First-principles data

Q: What does HSE06 hybrid DFT give for ZnAgCr4S8 (space group F-43m)?
A: The calculated band-gap energy is 0.00 eV.

Task: estimate the HSE06 hybrid DFT result for Sn2BiKO6 (space group R3) (constrained to the KBiTi2O6 lattice).
Answer: calculated Eg^dir 4.943 eV and median of the optical transition energies 9.853 eV